Computed values

compound & symmetry & case & method & result \\
\hline
rhombohedral RhGaSe$_3$ & R3m & - & r2SCAN+rVV10 & bulk elastic modulus 48 GPa \\
K8LiTe & P3m1 & - & DFT (r2SCAN) & shear modulus μ 2 GPa; tensile modulus 6 GPa \\
monoclinic PtNaSeS & C2/m & - & r2SCAN+rVV10 & shear modulus μ 34 GPa; tensile modulus 81 GPa \\
cubic Sn$_4$Ru$_3$Sb$_3$ & Im$\bar{3}$m & - & r2SCAN+rVV10 & net magnetization 0.0 μ_B/atom \\
monoclinic InK$_5$Se$_4$ & P2$_1$/c & - & r2SCAN+rVV10 & formation enthalpy -1.3 eV atom⁻¹ \\
cubic Rh$_2$CdS$_4$ & Fd$\bar{3}$m & temperature: 300, grain: 50 & Boltzmann equation in the hybrid HSE06 & mean phonon thermal conductivity at 300 K from Boltzmann transport with the HSE06 hybrid functional 21.20 W/(m K); lattice thermal conductivity along the least conductive direction at 300 K (BTE, HSE06) 21.20 W/(m K); max-to-min anisotropy ratio of the phonon thermal conductivity at 300 K from HSE06 BTE calculations 1.00; mean relative phonon linewidth at 300 K (BTE, HSE06) 0.31 %; fractional contribution of the wave-like channel to κ$_{ph}$ at T = 300 K (BTE, HSE06 force constants) 1.36 %; isotropically averaged κ$_{ph}$ for 50 nm grains at 300 K at the HSE06 level 6.5 W/(m K) \\
tetragonal CuNa$_3$H$_4$ & I$\bar{4}$2m & - & hybrid DFT (HSE06) & average volume per atom 14 A^3/atom \\
monoclinic Pt$_3$NiSi$_4$ & P2$_1$/m & (10$\bar{2}$) face, ISPIN = 1 & DFT (r2SCAN) & surface formation energy 1.5 J m-2 \\
AlVO4 & Cmcm & - & DD-RSH-CAM & calculated minimum direct energy gap less the fundamental gap with the dielectric-dependent range-separated hybrid DD-RSH-CAM 0.00 eV \\
orthorhombic TlGeTaO$_5$ & Pna2$_1$ & - & DFT (r2SCAN) & net magnetization 0.0 μ_B/atom \\
monoclinic Os$_2$FeSrBa$_4$O$_{12}$ & C2/m & - & r2SCAN+U & shear modulus μ 35 GPa; tensile modulus 92 GPa \\
cubic Y$_2$Zr$_2$O$_7$ (yttrium zirconate) & Fd$\bar{3}$m & - & DFT (r2SCAN) & average volume per atom 13 A^3/atom \\